When C14 MgCo₂ (space group P6₃/mmc) is calculated with r2SCAN, the formation energy is 0.0 eV atom⁻¹.

When rhombohedral Al15 Ca1 Ho2 Mg2 (space group R3̄m) is calculated with r2SCAN, the formation energy is -0.2 eV atom⁻¹.